Simulation summary

## AlGa3N4 (Pm), germanium at the gallium position (Ge_Ga) (site 1 of 3), 1-in-12 replacement
DFT (PBEsol) results
substitutional energy: 2.32 eV

## NiSi4Ti (P4/mmm), platinum at the nickel position (Pt_Ni), 1-in-4 replacement
DFT (PBEsol) results
substitutional energy: 0.03 eV

## CaLiSn (P-6m2), zinc at the lithium position (Zn_Li) (3-fold site), 1-in-12 replacement
PET-OMat-S (machine-learned potential) results
substitutional energy: 0.02 eV

## Sn5Ge3 (P-43m), Al substituting for Ge, 1 in 12
PET-OMAD-S (machine-learned potential) results
substitutional energy: 0.31 eV